Calculated properties

ordered GaP0.5As0.5 [Pmc21, #26] was studied in DFT (r2SCAN), where its cell volume per atom equals 21 Å³ per atom.
Ca2YAu2AgIn3 [Cm, #8] was studied in DFT (r2SCAN), where its density of electronic states g(E) within roughly 0.4 eV on either side of the Fermi level equals 0.472 states/eV per atom.
Within hybrid DFT (HSE06), Ta2Sn(100) surface [I4/mmm, #139] (8.8 Å slab) is found to have a density of electronic states g(E) within roughly 0.2 eV on either side of the Fermi level of 0.417 states/eV per atom.
hcp Ni(10-11) surface [P63/mmc, #194] (3.7 Å slab) was studied in vdW-DF2, where its E_vac − EF equals 4.7 eV. Experiment gives Ni (fcc, Fm-3m) a work function of 5 eV (photoelectric).
Within DFT (r2SCAN), Mg4SnSb(101) surface [P4/mmm, #123] (15.7 Å slab) is found to have a nearest-neighbor distance averaged over all atoms of 2.887 angstrom, a z_max − z_min of the slab's atomic positions of 13.57 angstrom and a minimum nearest-neighbour distance of 2.778 angstrom.
Hf replacing Ti (Hf_Ti) (site 4 of 5) in Ti5VC2N4 [Cm, #8] (1 out of 15) was studied in hybrid DFT (HSE06), where its density of electronic states g(E) within roughly 0.4 eV on either side of the Fermi level equals 0.259 states/eV per atom.
Within DFT (r2SCAN), the (10-10) surface of SnGe [P63mc] (11.2 Å film, hydrogen-capped) is found to have a calculated E_gap of 0.6 eV.
Within DFT (r2SCAN), a neutral vacant Cl site (Va_Cl) in BaHOCl [Pnma, #62] (supercell size: 32 atoms) is found to have a mean outward NN displacement Δr around the defect of -0.090 angstrom and a greatest distance moved by any host atom of 0.093 angstrom.
Ni5Ag3 [Cmmm] was studied in N12, where its cell volume per atom equals 13 Å³ per atom.
Ti2CoZn(110) surface [P4/mmm, #123] (6.3 Å slab) was studied in DFT (r2SCAN), where its E_vac − EF equals 4.3 eV.
Within DFT (PBEsol), a neutral vacant Sc site (Va_Sc) in Sc2Ru3In [Cmmm, #65] (supercell size: 24 atoms) is found to have a density of electronic states g(E) within roughly 0.4 eV on either side of the Fermi level of 0.818 states/eV per atom.
Within MACE-MPA-0 (machine-learned potential), Sr2PdAuIn4 [Amm2, #38] is found to have a cell volume per atom of 26 Å³ per atom.